DFT results

[DFT-r2SCAN] niobium mononitride (P-6m2, hexagonal), Ag diffusion via vacancies, on the Nb sublattice, in a pair with one Nb vacancy: silver Bader net charge in the minimum-energy state = 0.37 e, Ag magnetic moment in the lowest-energy configuration = 0 Bohr magnetons, relaxation volume in the lowest-energy state = -2.7 Å3, shortest Ag-N distance in the lowest-energy state = 2.34 Å, shortest Ag-Nb distance in the lowest-energy state = 2.82 Å
[DFT-r2SCAN] an extra Ag atom in amorphous HfO2, charge +2, mean over cells' lowest sites (remark: a learned potential made the glass; charge or spin leaves the guest in some cells): net Bader charge of Ag = 0.85 e, net magnetic moment (spin) = 1 Bohr magnetons